Within r2SCAN, substitutional nitrogen on the oxygen site in α-Al₂O₃ (relaxed off-site N, interstitial–vacancy-like configuration, defect charge +5) is found to have an on-site spring constant k_min of nitrogen in the most compliant direction of 7.7 eV/Å², an intermediate principal on-site spring constant k_mid of nitrogen of 51.4 eV/Å² and an on-site force constant of N along the stiffest direction of 53.1 eV/Å².
Within PBEsol, a substitutional nitrogen impurity in C [Fd-3m, no. 227] (defect charge of -1) (remark: from a small supercell, whose images affect the defect strongly) is found to have an on-site spring constant k_min of nitrogen in the most compliant direction of 22.4 eV/Å², an intermediate principal on-site spring constant k_mid of nitrogen of 52.6 eV/Å² and an on-site force constant of N along the stiffest direction of 52.6 eV/Å².
wurtzite GaN [P6₃mc, no. 186] was studied in HSE06, where its on-site spring constant k_min of nitrogen in the most compliant direction equals 19.4 eV/Å², its intermediate principal on-site spring constant k_mid of nitrogen equals 19.7 eV/Å² and its on-site force constant of N along the stiffest direction equals 19.7 eV/Å².
Within PBEsol, an interstitial nitrogen atom in c-BAs (defect charge of +1) (remark: from a small supercell, whose images affect the defect strongly; rough, as an atom is too loosely held to be harmonic; rough, as its distortion may be an artifact of one k-point) is found to have an on-site spring constant k_min of nitrogen in the most compliant direction of 2.3 eV/Å², an intermediate principal on-site spring constant k_mid of nitrogen of 22.6 eV/Å² and an on-site force constant of N along the stiffest direction of 45.3 eV/Å².
Interstitial N in MgO [Fm-3m] (charge -1) was studied in HSE06, where its on-site spring constant k_min of nitrogen in the most compliant direction equals 14.2 eV/Å², its intermediate principal on-site spring constant k_mid of nitrogen equals 22.2 eV/Å² and its on-site force constant of N along the stiffest direction equals 39.8 eV/Å².
Substitutional nitrogen on the oxygen site in ZnInGaO₄ [R3m, no. 160] (ordered structure, O site coordinated by 3 Ga and 1 Zn, neutral charge state, 1 unpaired electron) was studied in HSE06, where its on-site spring constant k_min of nitrogen in the most compliant direction equals 9.1 eV/Å², its intermediate principal on-site spring constant k_mid of nitrogen equals 19.9 eV/Å² and its on-site force constant of N along the stiffest direction equals 19.9 eV/Å².
Within HSE06, a substitutional nitrogen impurity in diamond-cubic Ge [Fd-3m, no. 227] (defect charge of -1) (remark: from a small supercell, whose images affect the defect strongly; the force constants are rough) is found to have a N self-force constant (same in all directions) of 6.7 eV/Å².